DFT results

crystal  space group  case  theory  remark  result
W3Mo intermetallic  P2/m, no. 10  uniaxial [100] strain of -1.5%  SevenNet-l3i5 (machine-learned potential)  -  energy relative to the unstrained cell 2.655 meV/atom; uniaxial stress, positive in tension -3.551 GPa
SiGe3  P-6m2  +2% uniaxial strain along [1-100], other dimensions held  GFN1-xTB (tight binding)  -  energy relative to the unstrained cell 3.463 meV/atom; uniaxial stress, positive in tension 2.306 GPa
rutile-type nickel fluoride  -  +2.4% biaxial strain parallel to (001)  PET-OMat-S (machine-learned potential)  -  energy relative to the unstrained cell 6.755 meV/atom; mean in-plane stress, positive in tension 3.767 GPa
TaNb2WRu2  P4mm  -0.75% biaxial strain in the (110) plane  SevenNet-l3i5 (machine-learned potential)  -  energy relative to the unstrained cell 1.287 meV/atom; mean in-plane stress, positive in tension -1.709 GPa
NiCuAl2  P2/m  +1% biaxial strain in the (001) plane  EAM (force field)  doubtful: it relaxed to a cell whose proportions differ from the given one's by over 8%  energy relative to the unstrained cell 1.442 meV/atom; mean in-plane stress, positive in tension 1.616 GPa
B2AsSb  P3m1  -1.6% biaxial strain in the (0001) plane  PET-OMAD-S (machine-learned potential)  -  energy relative to the unstrained cell 6.822 meV/atom; mean in-plane stress, positive in tension -4.467 GPa
Cd4SSeTe2  P3m1, no. 156  uniaxial [0001] strain of +1%  optB88-vdW  -  energy relative to the unstrained cell 0.472 meV/atom; uniaxial stress, positive in tension 0.470 GPa
magnesium osmium hydride (Mg2OsH6)  Fm-3m, no. 225  +2% biaxial strain parallel to (111)  SevenNet-0 (machine-learned potential)  -  energy relative to the unstrained cell 2.405 meV/atom; mean in-plane stress, positive in tension 2.266 GPa
Ni2AuSn  Cmcm  +2.4% biaxial strain in the (001) plane  PET-MAD-S 1.6 (machine-learned potential)  -  energy relative to the unstrained cell 9.380 meV/atom; mean in-plane stress, positive in tension 4.092 GPa
monoclinic silver telluride  -  -0.8% biaxial strain parallel to (010)  PET-OMat-S (machine-learned potential)  -  energy relative to the unstrained cell 0.825 meV/atom; mean in-plane stress, positive in tension -0.729 GPa
orthorhombic barium titanate  -  +2.4% biaxial strain parallel to (001)  DFT (PBEsol)  -  energy relative to the unstrained cell 14.44 meV/atom; mean in-plane stress, positive in tension 7.400 GPa
indium gallium aluminum phosphide (InGaAlP3)  P3m1, no. 156  +1% biaxial strain parallel to (10-10)  DFT (PBE)  -  energy relative to the unstrained cell 1.915 meV/atom; mean in-plane stress, positive in tension 1.396 GPa